Simulation summary

* amorphous mixed oxide of indium, gallium and zinc in the atomic proportions 10:1:1, In atom (bonded to 5 O at 2.09 to 2.23 Å), defect-free, melt-quenched sample 4: LAK on r²SCAN geometries (remark: such values missed their lab check, which had only other elements; a learned potential made the glass; the sign means little, as η is near 1) ¹¹⁵In NQCC (C_Q) 131 MHz
* amorphous InGaZnO4 (cooled at 270 K/ps), In atom (with a share of the trapped electrons; neighbours O at 2.10, 2.14, 2.27, 2.28 and 2.35 Å; nearest metal Ga at 3.02 Å; 2.06 Å from the defect) at an O vacancy (charge 0; the missing O was bonded to 2 In and 1 Ga; nearest metals In at 1.7 Å, In at 2.1 Å, Ga at 2.4 Å, Ga at 3.1 Å and Ga at 3.4 Å): r²SCAN (remark: such values missed their lab check, which had only other elements; a learned potential made the glass; the structure isn't a minimum in HSE06; the sign means little, as η is near 1) ¹¹⁵In NQCC (C_Q) -227 MHz, asymmetry parameter η of the electric field gradient tensor 0.87
* glassy In2O3, In atom (bonded to 5 O; to 6 O without the defect; 2.58 Å from the defect) at an O vacancy holding two H (charge +2; as one H on metal and a hydroxyl; the missing O was bonded to 4 In; nearest metals In at 2.1 Å, In at 2.5 Å, In at 2.8 Å, In at 2.9 Å and In at 3.5 Å): r²SCAN (remark: such values missed their lab check, which had only other elements; a learned potential made the glass) ¹¹⁵In NQCC (C_Q) 117 MHz, asymmetry parameter η of the electric field gradient tensor 0.85
* amorphous mixed oxide of indium, gallium and zinc in the atomic proportions 1:1:2, In atom (bonded to 6 O; 3.61 Å from the defect) at an O vacancy (charge 0; the missing O was bonded to 1 In, 1 Ga and 2 Zn; nearest metals Zn at 1.6 Å, In at 1.9 Å, Zn at 2.3 Å, Ga at 2.5 Å and Zn at 3.2 Å): HSE06 on r²SCAN geometries (remark: such values missed their lab check, which had only other elements; a learned potential made the glass; it may ionize in a larger cell; includes a lasting rearrangement of the glass) ¹¹⁵In NQCC (C_Q) 177 MHz
* amorphous mixed oxide of indium, gallium and zinc in the atomic proportions 4:1:1, In atom (with a share of the trapped electrons; neighbours O at 2.13, 2.18, 2.25 and 2.30 Å; nearest metal In at 2.84 Å; 4.41 Å from the defect) at interstitial H (charge -1; as a hydroxyl; nearest metals In at 2.4 Å, In at 2.5 Å, In at 2.8 Å, In at 2.9 Å and In at 2.9 Å): r²SCAN (remark: such values missed their lab check, which had only other elements; a learned potential made the glass; it may ionize in a larger cell; metals trap two of the electrons, and in HSE06 such forms are almost never as stable as charge +1; includes a lasting rearrangement of the glass) ¹¹⁵In NQCC (C_Q) 275 MHz, asymmetry parameter η of the electric field gradient tensor 0.57
* amorphous mixed oxide of indium, gallium and zinc in the atomic proportions 1:3:6, In atom (bonded to 5 O; 3.66 Å from the defect) at an O vacancy (charge 0; the missing O was bonded to 1 In, 1 Ga and 1 Zn; nearest metals Ga at 1.7 Å, In at 1.8 Å, Zn at 2.5 Å, Zn at 3.3 Å and Zn at 3.5 Å): HSE06 on r²SCAN geometries (remark: such values missed their lab check, which had only other elements; a learned potential made the glass) ¹¹⁵In NQCC (C_Q) 230 MHz
* indium gallium oxide (amorphous, 3 In per 1 Ga), In atom (bonded to 6 O at 2.14 to 2.28 Å), defect-free, melt-quenched sample 3: HSE06 on r²SCAN geometries (remark: such values missed their lab check, which had only other elements; a learned potential made the glass) ¹¹⁵In NQCC (C_Q) 214 MHz
* amorphous mixed oxide of indium, gallium and zinc in the atomic proportions 2:2:1, In atom (bonded to 6 O; to 5 O without the defect; 2.54 Å from the defect) at interstitial H (charge +1; as a hydroxyl; nearest metals In at 2.5 Å, In at 2.7 Å, In at 2.7 Å, In at 2.7 Å and Zn at 2.7 Å): HSE06 on r²SCAN geometries (remark: such values missed their lab check, which had only other elements; a learned potential made the glass; includes a lasting rearrangement of the glass) ¹¹⁵In NQCC (C_Q) 315 MHz
* amorphous mixed oxide of indium, gallium and zinc in the atomic proportions 2:1:1, In atom (bonded to 5 O at 2.02 to 2.52 Å), defect-free, melt-quenched sample 2: LAK on r²SCAN geometries (remark: such values missed their lab check, which had only other elements; a learned potential made the glass) ¹¹⁵In NQCC (C_Q) -226 MHz
* amorphous In-Ga oxide (In:Ga = 2:1), In atom (bonded to 4 O at 2.07 to 2.12 Å), defect-free, quenched sample 2: r²SCAN with semicore states (remark: such values missed their lab check, which had only other elements; a learned potential made the glass; the sign means little, as η is near 1) ¹¹⁵In NQCC (C_Q) -203 MHz
* indium zinc oxide (amorphous, 1 In per 1 Zn), In atom (bonded to 5 O; to 6 O without the defect; 2.69 Å from the defect) at an O vacancy (charge +2; the missing O was bonded to 3 In and 1 Zn; nearest metals Zn at 2.1 Å, In at 2.4 Å, In at 2.6 Å, In at 2.7 Å and Zn at 2.8 Å): HSE06 on r²SCAN geometries (remark: such values missed their lab check, which had only other elements; a learned potential made the glass; the sign means little, as η is near 1) ¹¹⁵In NQCC (C_Q) -179 MHz